| crystal | symmetry | case | method | result |
|---|---|---|---|---|
| Be2CdSe3 | No. 9 | - | HSE | computed band gap 3.36 eV |
| Sn2PtS6 | No. 148 | 2D slab, number of layers: 1 | TASK | ionization energy 7.08 eV |
| LaAuGa2Al4 | No. 123 | - | r²SCAN | lattice parameter a 4.364 Å; unit-cell edge length c 8.143 Å |
| Zn2SiO4 | No. 121 | (100)-oriented surface, film 7.1 angstroms in thickness | GGA-PBEsol | ionization energy 7.76 eV |